First-principles data

- AuZr3 (P4/mmm): HSE computed energy band gap 0.00 eV; vs lab value: AuZr3 (Pm-3n): band gap = 0 eV (a metal, no gap)
- MnGa2 (P4/mmm): GGA-PBEsol elastic stiffness c12 -1.64 GPa, elastic stiffness c13 62.89 GPa, elastic stiffness c33 307.6 GPa, elastic stiffness c44 77.92 GPa, largest local magnetic moment (spin contribution) 1.444 μB, VRH Poisson's ratio 0.235
- O6SY2 (I-42m): r²SCAN (remark: doubtful) orientationally averaged effective hole mass (harmonic average) 2.061 mₑ
- Os4Pd5 (I4/mmm): PET-OMat-S (machine-learned potential) (remark: without LO-TO splitting) highest Γ-point phonon frequency 221 cm-1
- MgPb2SeTe2 (Immm): WC (remark: doubtful: it includes the strain energy of another functional's geometry) ΔHf -0.61 eV atom⁻¹
- FeGaMo (Imm2), spins 120° spiral: optB86b-vdW (remark: doubtful: it includes the strain energy of another functional's geometry) energy difference E − E(ferromagnetic start) 0.004 meV per Fe atom
- Au3Ge (I4/mcm), at 9 GPa: r²SCAN near-Fermi-level density of states (DOS, window half-width ≈ 0.4 eV) 0.377 states/eV per atom
- Os4Si3Ge3 (C222): r²SCAN crystallographic density Dx 11.93 g/cc, average nearest-neighbor distance 2.390 Å, lattice parameter along the a axis 8.051 Å, b 8.086 Å, c lattice constant 9.093 Å, mean radius of the first coordination shell around the osmium site 2.603 Å
- germanium monoselenide (GeSe) (Pm-3m): r²SCAN crystallographic density Dx 6.077 g/cc, average nearest-neighbor distance 2.997 Å, lattice parameter along the a axis 3.460 Å, mean distance d_avg of the 8 nearest atoms from the Ge site 2.997 Å; vs lab value: GeSe (Pnma): density = 5.6 g/cm³
- Ga3Ge2NiSc3 (P-62m): SG4 near-Fermi-level density of states (DOS, window half-width ≈ 0.2 eV) 0.508 states/eV per atom
- LGSe (LiGaSe2) (P-4m2): PBEsol+D3(BJ) (remark: without LO-TO splitting) highest Γ-point phonon frequency 410 cm-1
- AuInPdZr (F-43m), +2% biaxial strain in the (111) plane: GGA-PBEsol near-Fermi-level density of states (DOS, window half-width ≈ 0.2 eV) 0.452 states/eV per atom, Fermi-surface average of vF 5.645 10⁵ m/s, elastic strain energy 10.85 meV atom⁻¹, average in-plane stress (tensile positive) 4.851 GPa